Simulation summary

| Compound | Case | Functional | Near-Fermi-level density of states (DOS, window half-width ≈ 0.2 eV) [states/eV per atom] |
|---|---|---|---|
| Ti3Mo2Zn | thin film exposing the (101) face, t_film ≈ 9 Å, surface ∥ parent {310}_cubic, outermost Ti → Nb | optB86b-vdW | 1.107 |